{"formula": "Li3CrO4", "sg": "P212121", "xc": "r2SCAN+U", "shear modulus G [GPa]": 32, "modulus of elasticity in tension [GPa]": 83}
{"formula": "Ti3O", "sg": "P-31c", "xc": "DFT (r2SCAN)", "shear modulus G [GPa]": 53, "modulus of elasticity in tension [GPa]": 144}